crystal; symmetry; functional; energy relative to the composition-weighted average of CuI and AuI in their F-43m forms [meV per atom]
CuAuI2; P-4m2; PBEsol; 7.241